Computed values

Crystal & Case & Method & Remark & Result \\
\hline
an O vacancy in amorphous InGaZnO4 & 168-atom sample no. 1 & HISS + transition-state theory with r2SCAN prefactors & a learned potential made the glass; not checked against measurements; the highest saddle's energy is only estimated & activation energy of the defect's diffusivity (charge +2, 100 to 400 °C) 1.69 eV; log10 of the diffusivity's Arrhenius prefactor in cm²/s (charge +2, 100 to 400 °C) -1.2 \\
O vacancy in amorphous In–Ga–O with a cation ratio In:Ga of 3:1 & mean over samples & HSE06 + transition-state theory with r2SCAN prefactors & a learned potential made the glass; not checked against measurements & activation energy of the defect's diffusivity (charge +2, 100 to 400 °C) 1.43 eV \\
an O vacancy in amorphous In-Ga-Zn oxide (In:Ga:Zn = 2:3:1) & 174-atom sample no. 1 & HSE06 + transition-state theory with r2SCAN prefactors & a learned potential made the glass; not checked against measurements & activation energy of the defect's diffusivity (charge +2, 100 to 400 °C) 1.69 eV; log10 of the diffusivity's Arrhenius prefactor in cm²/s (charge +2, 100 to 400 °C) -0.9 \\
vacant O site in amorphous In–Ga–Zn oxide (In:Ga:Zn = 5:1:3) & 168-atom sample no. 4 & DD-PBE0 + transition-state theory with r2SCAN prefactors & a learned potential made the glass; not checked against measurements; corrected for the glass's own relaxation & activation energy of the defect's diffusivity (charge +2, 100 to 400 °C) 1.73 eV; log10 of the diffusivity's Arrhenius prefactor in cm²/s (charge +2, 100 to 400 °C) -1.2 \\
interstitial H in amorphous Ga-Zn oxide (Ga:Zn = 1:1) & 162-atom sample no. 3 & r2SCAN + transition-state theory & a learned potential made the glass; the activation energy is too high, to judge by measurements & activation energy of the defect's diffusivity (charge +1, 100 to 400 °C) 1.28 eV; log10 of the diffusivity's Arrhenius prefactor in cm²/s (charge +1, 100 to 400 °C) -0.3 \\
vacant O site in amorphous In–Ga–Zn oxide (In:Ga:Zn = 4:1:1) & 174-atom sample no. 4 & HISS + transition-state theory with r2SCAN prefactors & a learned potential made the glass; not checked against measurements; the highest saddle's energy is only estimated; corrected for the glass's own relaxation & activation energy of the defect's diffusivity (charge +2, 100 to 400 °C) 1.94 eV; log10 of the diffusivity's Arrhenius prefactor in cm²/s (charge +2, 100 to 400 °C) -0.3 \\
H_i in a-In-Ga-Zn-O (In:Ga:Zn = 2:1:1) & 171-atom sample no. 2 & DD-PBE0 + transition-state theory with r2SCAN prefactors & a learned potential made the glass; the activation energy is too high, to judge by measurements & activation energy of the defect's diffusivity (charge +1, 100 to 400 °C) 1.16 eV; log10 of the diffusivity's Arrhenius prefactor in cm²/s (charge +1, 100 to 400 °C) -1.8 \\
interstitial hydrogen in amorphous Ga$_{2}$O$_{3}$ & 180-atom sample no. 8 & HSE06 + transition-state theory with r2SCAN prefactors & a learned potential made the glass; the activation energy is too high, to judge by measurements & activation energy of the defect's diffusivity (charge +1, 100 to 400 °C) 1.28 eV; log10 of the diffusivity's Arrhenius prefactor in cm²/s (charge +1, 100 to 400 °C) -1.8 \\
O vacancy in amorphous In–Ga–O with a cation ratio In:Ga of 1:2 & 180-atom sample no. 4 & HISS + transition-state theory with r2SCAN prefactors & a learned potential made the glass; not checked against measurements; corrected for the glass's own relaxation & activation energy of the defect's diffusivity (charge +2, 100 to 400 °C) 1.53 eV; log10 of the diffusivity's Arrhenius prefactor in cm²/s (charge +2, 100 to 400 °C) -1.1 \\
vacant O site in amorphous In–Ga–Zn oxide (In:Ga:Zn = 3:2:1) & 174-atom sample no. 2 & HSE06 (relaxed in HSE06) + transition-state theory with r2SCAN prefactors & a learned potential made the glass; not checked against measurements; the highest saddle's energy is only estimated; corrected for the glass's own relaxation & activation energy of the defect's diffusivity (charge +2, 100 to 400 °C) 1.37 eV; log10 of the diffusivity's Arrhenius prefactor in cm²/s (charge +2, 100 to 400 °C) -1.1 \\
vacant O site in amorphous In–Ga–Zn oxide (In:Ga:Zn = 3:1:2) & mean over samples & HSE06 (relaxed in HSE06) + transition-state theory with r2SCAN prefactors & a learned potential made the glass; not checked against measurements & activation energy of the defect's diffusivity (charge +2, 100 to 400 °C) 1.46 eV \\
O vacancy in amorphous In–Zn–O with a cation ratio In:Zn of 1:1 & 162-atom sample no. 4 & HISS + transition-state theory with r2SCAN prefactors & a learned potential made the glass; not checked against measurements; the highest saddle's energy is only estimated & activation energy of the defect's diffusivity (charge +2, 100 to 400 °C) 1.65 eV; log10 of the diffusivity's Arrhenius prefactor in cm²/s (charge +2, 100 to 400 °C) -1.1 \\